First-principles data

| crystal | symmetry | case | theory | remark | result |
|---|---|---|---|---|---|
| YMg₅Rh | Cmcm | spin-orbit: if heavy | r²SCAN | - | phonon-limited resistivity at 300 K along the best direction in r2SCAN, with any correction for spin-orbit coupling 10.56 μΩ cm; ratio of the highest to the lowest resistivity by direction in r2SCAN, with any correction for spin-orbit coupling 2.77; phonon-limited resistivity at 77 K by Ziman's formula in r2SCAN, with any correction for spin-orbit coupling 2.96 μΩ cm; rise of the phonon-limited resistivity with temperature at 300 K in r2SCAN, with any correction for spin-orbit coupling 0.361 % per K; Drude lifetime of the electrons at 300 K in r2SCAN, with any correction for spin-orbit coupling 16.7 fs; plasma energy in r2SCAN, with any correction for spin-orbit coupling 4.05 eV |
| BaC6Te | R3c | - | r²SCAN | - | hydrostatic piezoelectric coefficient 6.0 pC/N; least principal strain coefficient in a field along the polar axis -16.3 pC/N; largest piezoelectric shear coefficient 48.2 pC/N; largest coupling of a shear thickness vibration 13.9 % |
| PbThMo10Re2Se6S10 | P-1 | - | HSE06 | - | calculated band gap 1.48 eV |
| B4 MgS | - | - | evGW0 from r2SCAN | - | least direct gap by evGW0 5.82 eV |
| KMgHF₂ | P6₃/mmc | - | r2SCAN+rVV10 | - | bulk modulus 59 GPa |
| LiCu₅V₂S₈ | P4̄2m | - | HSE06 | - | net magnetic moment 0.00 μB per atom |
| Ga₅P₃Se₃ (210) surface | Pmc2₁ | - | r2SCAN+rVV10 | - | surface energy 0.76 J/m² |
| NbTcN | P4/nmm | - | r²SCAN | - | formation energy -0.87 eV per atom |
| Ba₃Dy₂Zn₂As₂O₅ | P4₂/mnm | - | HSE06 | 4f levels left out | calculated least direct gap 0.69 eV |
| Mo₂S | P4/nmm | - | r²SCAN | - | bulk modulus 73 GPa |
| BaMgPt₂O₆ | C222₁ | - | HSE06 | - | calculated least direct gap 4.06 eV |
| Cd₂SiTe₄ | Pc | - | r2SCAN, static, by perturbation theory | - | powder-averaged static d 53.42 pm/V; largest static d for like polarisations 106.12 pm/V |
| MgTiN₂ | Pnma | - | HSE06 | - | calculated band gap 1.67 eV |
| Cu3Ta7O19 | P-1 | (01-1) surface | r2SCAN+U | - | surface energy 1.15 J/m² |
| Ni₄SiP₇ (32̄1̄2) surface | R3 | spin-paired calculation | r²SCAN | - | surface energy 1.27 J/m² |
| AlBO₃ | Cc | - | HSE06 | - | calculated least direct gap 7.58 eV; density 2.84 g/cm³; energy above competing phases 103 meV/atom |